DFT results

compound  space group  system  theory  remark  result  expt.
InGaAsBi  R3m  -  DFT (PBEsol)  -  enthalpy of formation 0.00 eV atom⁻¹  -
(100)-oriented ZnSiO3 surface  C2/m  thickness t = 11.8 Å  DFT-LDA  -  E_surf 2.05 J/m²  -
AgCuAl2  R3m  -  EAM (force field)  -  lowest optical-branch frequency at the BZ center (negative for an imaginary mode) 71.30 1/cm  -
D024 HfPt3  -  Nb substitutional on Hf (NbHf) (site 1 of 2), 1 in every 8 substituted  DFT (r2SCAN)  -  a-axis lattice constant 5.652 angstrom; cell parameter along the c axis 9.279 angstrom; doped-site bond distance d_avg, averaged over the 12 nearest neighbours 2.816 angstrom; change in average atomic volume -0.272 %  -
MoVSSe3  P3m1  -  PBE+D3(BJ)  -  a-axis lattice constant 3.249 angstrom; cell parameter along the c axis 12.30 angstrom  -
B4AlAs5  Imm2  -  DFT (PBE)  doubtful  mh* (harmonic average over directions) 0.275 m₀  -
NbW3Se8  P-6m2  I substitutional on Se (ISe) (site 2 of 4), 1 in every 24 substituted  rVV10  -  energy of substitution 1.35 eV  -
Ga5AlSb6  P3m1  Pb substitutional on Ga (PbGa) (site 4 of 5), 1 in every 15 substituted  revPBE  doubtful: it includes the strain energy of another functional's geometry  energy of substitution 0.87 eV  -
In4Sb3As  P-43m  neutral As interstitial, 32-atom cell  r2SCAN+D3(BJ)  doubtful: the moment doesn't fit the electron count, so bands are partly filled on this k-mesh  calculated occupied-unoccupied gap 0.000 eV  -
In2PAs  R-3m  Si substitutional on As (SiAs), dopant: Si, 14.3%  DFT (PBEsol)  -  density of states within about 0.4 eV of the Fermi energy 0.460 states/eV per atom  -
GaAlO3  R32  neutral Al vacancy (VAl), relative to the pure elements, supercell of 40 atoms  DFT (PBEsol)  -  formation enthalpy 12.22 eV  -
Y2ScNbO7  Cm  -  DFT (PBE)  -  minimum atomic pair distance r_min 1.827 angstrom  -
C54 TiSi2  Fddd  (001) surface, 6.4 Å film  MS2  -  electron work function 3.81 eV  TiSi2 (Fddd): work function 3.95 eV
WMo4  Fmmm  -  DFT-LDA  -  volume per atom 15.2 Å^3/atom  -
(100)-oriented AgAl5 surface  C2/m  thickness t = 14.1 Å  DFT (PBE)  -  mean nearest-neighbour distance 2.841 angstrom; film thickness (nucleus to nucleus) 11.89 angstrom; minimum atomic pair distance r_min 2.835 angstrom  -
Cd5SSe4  Imm2  -  revTPSS  -  calculated widest band gap in the vicinity of the Fermi level 0.798 eV; calculated occupied-unoccupied gap 0.798 eV  -
KO3Cl  -  (010) thin film, approximately 11 Å thick  hybrid DFT (HSE06)  -  calculated minimum vertical band gap 6.924 eV  -
beta-MgCl2  P-3m1  2D form, 2 layers thick  PBE+D3  -  cleavage energy Ecl 0.23 J/m²  -
(110)-oriented rock-salt MgS surface  -  thickness t = 9.2 Å  PBEsol+D3(BJ)  -  ionisation energy 4.69 eV  -
(11-20)-oriented LiAgCl2 surface  R3m  thickness t = 8.0 Å  vdW-DF-cx  -  E_surf 0.27 J/m²  -
PtAl7  Fmmm  -  DFT (PBEsol)  -  a-axis lattice constant 5.634 angstrom; b lattice parameter 5.622 angstrom; cell parameter along the c axis 15.62 angstrom; density 5.155 g cm⁻³; mean nearest-neighbour distance 2.754 angstrom; average nearest-neighbor distance around Pt (CN = 12) 2.766 angstrom  -
Li2SbAsO6  R3  -  PBE0@PBE  -  calculated band gap 5.92 eV  -
(001)-oriented Cu surface  Fm-3m  thickness t = 8.9 Å  DFT-LDA  doubtful  density of states within about 0.2 eV of the Fermi energy 0.318 states/eV per atom  -
(11-20)-oriented LuLa surface  P-6m2  thickness t = 5.3 Å  DFT (PBEsol)  -  electron work function 2.91 eV  -